DFT results

a-Al2O3 slab with 7.2 surface OH per nm², reaction O-[C3H9Si]* + Mo(NtBu)2(NMe2)2 → O-Mo(NtBu)2(NMe2)* + [C3H9Si]NMe2 (Mo(NtBu)2(NMe2)2 = bis(tert-butylimido)bis(dimethylamido)molybdenum) at a full inhibitor layer of (dimethylamino)trimethylsilane (bound by SiMe3(NMe2) + H* → SiC3H9* + C2H7N; 2.7 per nm²), 1.11 nm² supercell, gas pressure 10 Pa by transition-state theory on r2SCAN+rVV10 (remark: not checked against measurements; crowded by its periodic images; one patch of a glass that a learned potential made; the slab has a lower form; with estimated vibrations) -> log10 of the net rate per site in s⁻¹, ignoring competing reactions (150 °C) -22.5, log10 of the net rate per site in s⁻¹, ignoring competing reactions (250 °C) -19.3, log10 of the net rate per site in s⁻¹, ignoring competing reactions (350 °C) -17.1
a-SiO2 slab with 4.1 surface OH per nm², reaction O-[C4H12NSi]* + Hf(NEtMe)4 → O-Hf(NEtMe)3* + [C4H12NSi]NEtMe (Hf(NEtMe)4 = tetrakis(ethylmethylamido)hafnium) at a full inhibitor layer of bis(dimethylamino)dimethylsilane (bound by SiMe2(NMe2)2 + H* → SiC4H12N* + C2H7N; 2.1 per nm²), less one molecule per cell,, 1.45 nm² supercell, gas pressure 10 Pa by transition-state theory on rev-vdW-DF2//r2SCAN+rVV10 (remark: not checked against measurements; one patch of a glass that a learned potential made; the reference layer relaxed to a lower form; the slab has a lower form; with estimated vibrations) -> log10 of the net rate per site in s⁻¹, ignoring competing reactions (150 °C) -20.1, log10 of the net rate per site in s⁻¹, ignoring competing reactions (250 °C) -16.9, log10 of the net rate per site in s⁻¹, ignoring competing reactions (350 °C) -14.7
bare (111) face of copper, reaction HfCp(NMe2)3 → Hf(C5H5)(NMe2)2* + NMe2* (HfCp(NMe2)3 = (cyclopentadienyl)tris(dimethylamido)hafnium) at a full inhibitor layer of CF3COOH (bound by CF3COOH → C2O2F3* + ½ H2; 6.1 per nm²), less one molecule per cell,, 1.48 nm² supercell, gas pressure 10 Pa by transition-state theory on rev-vdW-DF2//r2SCAN+rVV10 (remark: not checked against measurements; a surface atom is drawn up, over an unknown barrier; from a constrained structure, not a true saddle; the adsorbed precursor is ionized, so this holds only at about one per cell; the inhibitors move aside, over an unknown barrier; the product can fall back, so it assumes a further step that takes 1 s; with estimated vibrations) -> log10 of the net rate per site in s⁻¹, ignoring competing reactions (150 °C) -17.2, log10 of the net rate per site in s⁻¹, ignoring competing reactions (250 °C) -17.2, log10 of the net rate per site in s⁻¹, ignoring competing reactions (350 °C) -17.2
a-HfO2 slab with 6.7 surface OH per nm², reaction O-[C6H11]* + MoCl5 → O-MoCl4* + [C6H11]Cl at a full inhibitor layer of 3-hexyne (bound by hexyne + H* → C6H11*; 2.5 per nm²), less one molecule per cell,, 1.19 nm² supercell, gas pressure 10 Pa by transition-state theory on optB88-vdW//r2SCAN+rVV10 (remark: not checked against measurements; one patch of a glass that a learned potential made; with estimated vibrations) -> log10 of the net rate per site in s⁻¹, ignoring competing reactions (250 °C) -3.3, log10 of the net rate per site in s⁻¹, ignoring competing reactions (400 °C) -2.9, log10 of the net rate per site in s⁻¹, ignoring competing reactions (550 °C) -2.8
bare (0001) face of ruthenium, reaction Ru(EtCp)(dmpd) → C14H19Ru* + H* (by C-H scission; Ru(EtCp)(dmpd) = (2,4-dimethylpentadienyl)(ethylcyclopentadienyl)ruthenium) at a full inhibitor layer of bis(dimethylamino)dimethylsilane (bound by SiMe2(NMe2)2 → SiC6H17N2* + ½ H2; 1.9 per nm²), less one molecule per cell,, 1.57 nm² supercell, gas pressure 10 Pa by transition-state theory on r2SCAN+rVV10 (remark: not checked against measurements; an unconfirmed saddle; assumes that the H is carried off; with estimated vibrations) -> log10 of the net rate per site in s⁻¹, ignoring competing reactions (150 °C) 4.2, log10 of the net rate per site in s⁻¹, ignoring competing reactions (250 °C) 4.1, log10 of the net rate per site in s⁻¹, ignoring competing reactions (350 °C) 4.1
bare (110) face of tungsten, reaction SiH2I2 → SiH2I* + I* at a full inhibitor layer of aniline (bound by aniline → C6H6N* + ½ H2; 2.0 per nm²), less one molecule per cell,, 1.48 nm² supercell, gas pressure 10 Pa by transition-state theory on rev-vdW-DF2//r2SCAN+rVV10 (remark: not checked against measurements; an upper limit; other bonds change too; with estimated vibrations) -> log10 of the net rate per site in s⁻¹, ignoring competing reactions (250 °C) 4.1, log10 of the net rate per site in s⁻¹, ignoring competing reactions (400 °C) 4.1, log10 of the net rate per site in s⁻¹, ignoring competing reactions (550 °C) 4.0
bare Mo(110), reaction Mo(PhEt)2 → Mo(PhEt)* + PhEt* (Mo(PhEt)2 = bis(ethylbenzene)molybdenum) at a full inhibitor layer of bis(dimethylamino)dimethylsilane (bound by SiMe2(NMe2)2 → SiC6H17N2* + ½ H2; 2.0 per nm²), 1.54 nm² cell, gas at 10 Pa by transition-state theory on rev-vdW-DF2//r2SCAN+rVV10 (remark: not checked against measurements; a by-product's leaving isn't counted; a higher saddle may lie on the way; a structure isn't fully relaxed; from a constrained structure, not a true saddle; the inhibitors move aside, over an unknown barrier; with estimated vibrations) -> log10 of the net rate per site in s⁻¹, ignoring competing reactions (150 °C) -38.0, log10 of the net rate per site in s⁻¹, ignoring competing reactions (250 °C) -31.0, log10 of the net rate per site in s⁻¹, ignoring competing reactions (350 °C) -26.1
amorphous Si3N4 with 4.3 NH2 and 4.3 NH per nm², reaction RuO4 → RuO4* (in which the surface's Si-N bond parts) at a full inhibitor layer of butanoic acid (bound by nPrCOOH + NH2* → C4H7O2* + NH3; 4.3 per nm²), less one molecule per cell,, 1.16 nm² cell, gas at 10 Pa by transition-state theory on r2SCAN+rVV10 (remark: not checked against measurements; from a constrained structure, not a true saddle; its edge-sharing tetrahedra may be unusually reactive; one patch of a glass that a learned potential made; other bonds change too; the final products' energy is unknown; the slab has a lower form; with estimated vibrations) -> log10 of the net rate per site in s⁻¹, ignoring competing reactions (150 °C) -48.2, log10 of the net rate per site in s⁻¹, ignoring competing reactions (250 °C) -38.8, log10 of the net rate per site in s⁻¹, ignoring competing reactions (350 °C) -32.4
monoclinic ZrO2(-111), hydroxylated (4.5 bridging OH per nm²), reaction SiMe2(NMe2)2 → SiMe2(NMe2)* + NMe2* (SiMe2(NMe2)2 = bis(dimethylamino)dimethylsilane), 1.33 nm² supercell, gas pressure 10 Pa by transition-state theory on optB88-vdW//r2SCAN+rVV10 (remark: r2SCAN+rVV10 missed its lab check on sticking probabilities; a lower path may exist; includes a rearrangement of the surface; the product can fall back, so it assumes a further step that takes 1 s; with estimated vibrations) -> log10 of the net rate per site in s⁻¹, ignoring competing reactions (150 °C) -6.9, log10 of the net rate per site in s⁻¹, ignoring competing reactions (250 °C) -5.9, log10 of the net rate per site in s⁻¹, ignoring competing reactions (350 °C) -6.9, log10 of the net rate per site in s⁻¹, ignoring competing reactions (450 °C) -8.2
a-TiO2 slab with 4.1 surface OH per nm², reaction O-H* + HfCl4 → O-HfCl3* + HCl at a full inhibitor layer of (dimethylamino)trimethylsilane (bound by SiMe3(NMe2) + H* → SiC3H9* + C2H7N; 3.4 per nm²), less one molecule per cell,, 1.46 nm² supercell, gas pressure 10 Pa by transition-state theory on ωB97M-V//r2SCAN+rVV10 (remark: not checked against measurements; one patch of a glass that a learned potential made; with estimated vibrations) -> log10 of the net rate per site in s⁻¹, ignoring competing reactions (150 °C) 0.2, log10 of the net rate per site in s⁻¹, ignoring competing reactions (250 °C) 2.7, log10 of the net rate per site in s⁻¹, ignoring competing reactions (350 °C) 3.9
bare TiN(100) surface, reaction Ru(tmm)(CO)3 → Ru(tmm)(CO)2* + CO* (Ru(tmm)(CO)3 = tricarbonyl(trimethylenemethane)ruthenium) at a full inhibitor layer of N,N-dimethylaniline (bound by PhNMe2 → C8H10N* + ½ H2; 2.2 per nm²), 1.78 nm² supercell, gas pressure 10 Pa by transition-state theory on rev-vdW-DF2//r2SCAN+rVV10 (remark: not checked against measurements; a by-product's leaving isn't counted; its electronic state is in doubt; the product can fall back, so it assumes a further step that takes 1 s; with estimated vibrations) -> log10 of the net rate per site in s⁻¹, ignoring competing reactions (150 °C) -23.5, log10 of the net rate per site in s⁻¹, ignoring competing reactions (250 °C) -21.6, log10 of the net rate per site in s⁻¹, ignoring competing reactions (350 °C) -20.3